* hexagonal BN(0001) on a trigonal Ge2Sb2Te5(0001) substrate: r²SCAN+rVV10 work of interfacial separation 0.29 J/m2, shortest distance across the interface 3.66 Å, interfacial dipole shift -0.24 eV
* Cmc21 MoP2(111) on Fm-3m Mg2Si(111): r²SCAN+rVV10 (remark: this method failed a lab check: work of separation) work of interfacial separation 1.43 J/m2
* orthorhombic YSi(010) on a trigonal Ti3O(0001) substrate: r²SCAN+rVV10 work of interfacial separation 2.42 J/m2, shortest distance across the interface 2.77 Å, contact potential across the interface -2.22 eV
* orthorhombic CaNb2O4(100) on a tetragonal BaZrN2(001) substrate: r²SCAN+rVV10 work of interfacial separation 0.88 J/m2, shortest distance across the interface 2.18 Å, interfacial dipole shift 2.32 eV
* orthorhombic Ni2Si(001) on a monoclinic HfS3(001) substrate: r²SCAN+rVV10 (remark: this method failed a lab check: work of separation) work of interfacial separation 1.44 J/m2
* cubic ThN(100) on a chalcopyrite AgAlTe2(110) substrate: r²SCAN+rVV10 (remark: this method failed a lab check: work of separation) work of interfacial separation 1.23 J/m2
* chalcopyrite MgGeP2(100) on a tetragonal CuBSe2(101) substrate: r²SCAN+rVV10 work of interfacial separation 0.92 J/m2, shortest distance across the interface 2.17 Å, interfacial dipole shift 0.47 eV
* hexagonal YSi2(10-10) on a hexagonal SrAg5(0001) substrate: r²SCAN+rVV10 work of interfacial separation 2.03 J/m2, shortest distance across the interface 2.47 Å, contact potential across the interface 0.50 eV
* rhombohedral ZnTiO3(0001) on a corundum-type Mg4Nb2O9(0001) substrate: r²SCAN+rVV10 work of interfacial separation 2.25 J/m2, shortest distance across the interface 2.16 Å, interfacial dipole shift 1.07 eV
* hexagonal TaB2(10-11) on a cubic LuPd(110) substrate: r²SCAN+rVV10 work of interfacial separation 2.82 J/m2, shortest distance across the interface 2.29 Å, contact potential across the interface 0.93 eV
* body-centered cubic Ta(111) on a triclinic In4Sn3O12(001) substrate: r²SCAN+rVV10 (remark: this method failed a lab check: work of separation) work of interfacial separation 4.21 J/m2
* Mo(110) on YOF(0001) (rhombohedral oxyfluoride structure): r²SCAN+rVV10 (remark: this method failed a lab check: a work of adhesion's change between two substrates) work of separation (WoS) 0.62 J/m2, W_adh (upper limit 2 × metal surface energy) 0.62 J/m2, wetting angle θ 145 deg
* rhombohedral InF3(0001) on an orthorhombic Si2N2O(010) substrate: r²SCAN+rVV10 work of interfacial separation 1.72 J/m2, shortest distance across the interface 1.61 Å, interfacial dipole shift -0.22 eV
* zircon-type ZrSiO4(100) on a stannite-type Cu2CdSnTe4(101) substrate: r²SCAN+rVV10 work of interfacial separation 0.49 J/m2, shortest distance across the interface 2.23 Å, interfacial dipole shift -0.16 eV
* trigonal PtSe2(0001) on a hexagonal MoP(0001) substrate: r²SCAN+rVV10 work of interfacial separation 2.42 J/m2, shortest distance across the interface 2.42 Å, contact potential across the interface 0.72 eV
* cubic TaN(100) on a cubic Mo3Ga(100) substrate: r²SCAN+rVV10 work of interfacial separation 3.30 J/m2, shortest distance across the interface 2.17 Å, contact potential across the interface -0.78 eV
* cubic NiAl(110) on an AlB2-type ThNi2(10-10) substrate: r²SCAN+rVV10 work of interfacial separation 3.93 J/m2, shortest distance across the interface 2.35 Å, contact potential across the interface 0.20 eV
* body-centered cubic W(100) on a hexagonal ZnO(10-10) substrate: r²SCAN+rVV10 (remark: this method failed a lab check: work of separation) work of interfacial separation 2.83 J/m2
* cubic MnSe(100) on a rhombohedral BaSnF6(10-10) substrate: r²SCAN+rVV10 work of interfacial separation 0.37 J/m2, shortest distance across the interface 2.11 Å, interfacial dipole shift -0.34 eV
* Pm-3m YPd3(110) on P6222 NbSi2(10-10): r²SCAN+rVV10 work of interfacial separation 3.85 J/m2, shortest distance across the interface 2.23 Å, contact potential across the interface 0.01 eV
* trigonal PtSe2(0001) on a tetragonal TaO2(100) substrate: r²SCAN+rVV10 work of interfacial separation 0.20 J/m2, shortest distance across the interface 2.92 Å, contact potential across the interface 0.62 eV
* Tl(0001) on CaWO4(112) (scheelite structure): r²SCAN+rVV10 (remark: this method failed a lab check: a work of adhesion's change between two substrates) work of separation (WoS) 0.38 J/m2, W_adh (upper limit 2 × metal surface energy) 0.38 J/m2, wetting angle θ 101 deg
* C2/c Y2SiO5(10-1) on R-3m AgScO2(01-12): r²SCAN+rVV10 work of interfacial separation 1.15 J/m2, shortest distance across the interface 2.14 Å, interfacial dipole shift 0.32 eV
* SnSe(100) [Pnma] on a tetragonal Cu2ZnSiTe4(103) substrate: r²SCAN+rVV10 work of interfacial separation 0.40 J/m2, shortest distance across the interface 2.46 Å, interfacial dipole shift -0.36 eV